Computed values

When the reaction CH2CH(CH3)2* → H* + CH2C(CH3)2(g) (β-hydride elimination; the group's β H atom goes to the Si atom that bore the alkyl) at the two atoms of one dimer (Si-CH2CH(CH3)2 and Si-H) on 2×1-reconstructed Si(001) with all other surface sites terminated by H (simulation cell of area 2.36 nm²) is calculated with transition-state theory on HSE06-D3(BJ)//r2SCAN+rVV10 with a ωB97M-V cluster correction (remark: not checked against measurements), the log₁₀(k/s⁻¹) for barrier crossing at 400 °C is -8.9, the log₁₀(k/s⁻¹) for barrier crossing at 600 °C is -3.8, the log₁₀(k/s⁻¹) for barrier crossing at 800 °C is -0.6 and the log₁₀(k/s⁻¹) for barrier crossing at 1000 °C is 1.7.